Computed values

At the harmonic transition-state theory on RPBE//rev-vdW-DF2 level, cyclo[CCHCH(O)CHCH]* → cyclo[CCCH(O)CHCH]* + H* on Ru(10-11) shows a log10 of the forward rate constant in s⁻¹ (200 °C) of 3.9, a log10 of the forward rate constant in s⁻¹ (300 °C) of 5.6, a log10 of the forward rate constant in s⁻¹ (400 °C) of 6.7 and a log10 of the backward rate constant in s⁻¹ (300 °C, per site at unit coverages) of 7.7.
According to harmonic transition-state theory on r2SCAN+rVV10//rev-vdW-DF2, breakdown of CHCHCCO already adsorbed on iridium (111) into CHCHC* and CO* (remark: the same calculation in rev-vdW-DF2 missed its lab check on barriers) has a log10 of the forward rate constant in s⁻¹ (200 °C) of 11.3, a log10 of the forward rate constant in s⁻¹ (300 °C) of 11.7, a log10 of the forward rate constant in s⁻¹ (400 °C) of 12.0 and a log10 of the backward rate constant in s⁻¹ (300 °C, per site at unit coverages) of 1.3.
According to harmonic transition-state theory on r2SCAN+rVV10//rev-vdW-DF2, the reaction BC* → B* + C* on Al/Ir-terminated IrAl(110) (remark: the same calculation in rev-vdW-DF2 missed its lab check on barriers) has a log10 of the forward rate constant in s⁻¹ (200 °C) of -0.2, a log10 of the forward rate constant in s⁻¹ (300 °C) of 2.2, a log10 of the forward rate constant in s⁻¹ (400 °C) of 3.8 and a log10 of the backward rate constant in s⁻¹ (300 °C, per site at unit coverages) of 3.0.
According to harmonic transition-state theory on RPBE//rev-vdW-DF2, the reaction Cu(dmap)* → Cu* + dmap* on Cu(111) (dmap: 1-dimethylamino-2-propoxide) has a log10 of the forward rate constant in s⁻¹ (200 °C) of 6.7, a log10 of the forward rate constant in s⁻¹ (300 °C) of 7.8, a log10 of the forward rate constant in s⁻¹ (400 °C) of 8.5 and a log10 of the backward rate constant in s⁻¹ (300 °C, per site at unit coverages) of 12.5.